Calculations on monoclinic C15H14N2O5W (P21) with r2SCAN+rVV10 yield a cohesive energy including spin-orbit coupling of 5.13 eV per atom. Calculations on tetragonal KNaWO2F4 (P4/nmm) with r2SCAN yield a cohesive energy including spin-orbit coupling of 4.78 eV per atom. Calculations on Rb2HfO3 (Cmcm) with r2SCAN yield a cohesive energy including spin-orbit coupling of 5.37 eV per atom. With r2SCAN, we obtain for tetragonal HfF4 (I41/amd) a cohesive energy including spin-orbit coupling of 5.93 eV per atom. Measurements on HfF4 (C2/c) find a cohesive energy of 5.97 eV per atom (heats of formation). Calculations on monoclinic TaVIr2Si2 (Pm) with r2SCAN yield a cohesive energy including spin-orbit coupling of 6.48 eV per atom. Calculations on orthorhombic Ti3Ta3B4 (Amm2) with r2SCAN yield a cohesive energy including spin-orbit coupling of 6.83 eV per atom. With r2SCAN, we obtain for monoclinic Ca2OsN4 (P21) a cohesive energy including spin-orbit coupling of 5.06 eV per atom. With r2SCAN, we obtain for rhombohedral KLuTa6Cl18 (R3) a cohesive energy including spin-orbit coupling of 4.55 eV per atom. With r2SCAN+rVV10, we obtain for triclinic C24H32Cl4N8O2Pt (P-1) a cohesive energy including spin-orbit coupling of 4.55 eV per atom. With r2SCAN, we obtain for natrotantite (Na2Ta4O11) a cohesive energy including spin-orbit coupling of 6.72 eV per atom. Calculations on cubic Mg2NbIr (F-43m) with r2SCAN yield a cohesive energy including spin-orbit coupling of 4.37 eV per atom. With r2SCAN, we obtain for orthorhombic Hf2WO4(PO4)2 (Pbcn) a cohesive energy including spin-orbit coupling of 6.48 eV per atom.